Computed values

Task: estimate the SevenNet-0 (machine-learned potential) result for VZn3 (Pm-3m).
Answer: VRH shear modulus G 38.57 GPa, VRH Young's modulus 104.5 GPa, C11 148.7 GPa, C12 104.8 GPa, C44 56.22 GPa and Poisson's ratio (Voigt–Reuss–Hill average) 0.354

Task: estimate the PET-OMat-S (machine-learned potential) result for MoCoAl10 (R-3).
Answer: VRH shear modulus G 60.23 GPa, VRH Young's modulus 153.8 GPa, C11 184.3 GPa, C12 64.95 GPa, C13 78.60 GPa and C33 230.2 GPa

Q: What does SevenNet-l3i5 (machine-learned potential) give for Al5P4As (Imm2)?
A: The VRH shear modulus G is 39.52 GPa, the VRH Young's modulus is 102.4 GPa, the Poisson's ratio (Voigt–Reuss–Hill average) is 0.295, the empirically predicted hardness H_V is 5.967 GPa, the polycrystalline longitudinal elastic wave velocity v_l is 7.226 km/s and the polycrystalline transverse sound velocity is 3.895 km/s.

Q: What does rVV10 give for Ga2TeSe (P-6m2) (remark: doubtful)?
A: The VRH shear modulus G is 16.79 GPa, the VRH Young's modulus is 42.25 GPa, the C11 is 74.26 GPa, the C12 is 21.99 GPa, the C13 is 13.08 GPa and the C33 is 36.34 GPa.